amorphous InGaO_x (In/Ga = 1/2), O atom (bonded to 2 In and 1 Ga; 3.83 Å from the defect) at an O vacancy (charge +2; the missing O was bonded to 1 In and 2 Ga; nearest metals Ga at 2.0 Å, Ga at 2.3 Å, In at 2.5 Å, Ga at 2.9 Å and Ga at 3.1 Å) | r2SCAN (remark: such values missed their lab check; a learned potential made the glass) | ¹⁷O QCC (C_Q): 4.57 MHz | η (EFG): 0.17